Calculated properties

Task: estimate the r²SCAN result for the (10-2) face of triclinic In2O(PO4) (P-1) (outermost layer O, subsurface O and O).
Answer: offset of occupied surface levels above the VB edge 0.11 eV, depth of empty surface states below the conduction band minimum 0.35 eV and half the trace of the surface stress tensor (tensile positive) 2.2 N/m

Task: estimate the r2SCAN+U result for the (10-14) rhombohedral Cr2(SO4)3 surface (R-3) (outermost layer O, subsurface CrO2).
Answer: offset of occupied surface levels above the VB edge 0.22 eV, depth of empty surface states below the conduction band minimum 0.97 eV and half the trace of the surface stress tensor (tensile positive) -0.1 N/m

Task: estimate the r²SCAN result for the (100) orthorhombic La3GaOS5 surface (Pnma) (outermost layer S, subsurface Ga).
Answer: offset of occupied surface levels above the VB edge 0.52 eV, depth of empty surface states below the conduction band minimum 0.60 eV and half the trace of the surface stress tensor (tensile positive) 0.7 N/m

Task: estimate the r²SCAN result for the (001) monoclinic MgTeO4 surface (P2/c) (outermost layer O, subsurface O and MgTe).
Answer: offset of occupied surface levels above the VB edge 0.55 eV, depth of empty surface states below the conduction band minimum 0.16 eV and half the trace of the surface stress tensor (tensile positive) 1.6 N/m

Task: estimate the r²SCAN result for the (30-2) monoclinic SrZrSi2O7 surface (P21/c) (outermost layer SrZrSiO4, subsurface O).
Answer: offset of occupied surface levels above the VB edge 0.78 eV, depth of empty surface states below the conduction band minimum 1.90 eV and half the trace of the surface stress tensor (tensile positive) -0.7 N/m

Q: What does r²SCAN give for the (001) monoclinic ZrO2 surface (outermost layer O, subsurface O and Zr)?
A: The offset of occupied surface levels above the VB edge is 0.22 eV and the half the trace of the surface stress tensor (tensile positive) is 3.0 N/m.

Task: estimate the r²SCAN result for the (101) tetragonal Ca2ZnN2 surface (I4/mmm) (outermost layer Ca, subsurface N).
Answer: offset of occupied surface levels above the VB edge 0.12 eV, depth of empty surface states below the conduction band minimum 0.23 eV and half the trace of the surface stress tensor (tensile positive) -0.6 N/m

Q: What does r²SCAN give for the (001) monoclinic BaSn(PO4)2 surface (C2/m) (outermost layer a half layer of Ba, subsurface O)?
A: The offset of occupied surface levels above the VB edge is 0.29 eV and the half the trace of the surface stress tensor (tensile positive) is -0.8 N/m.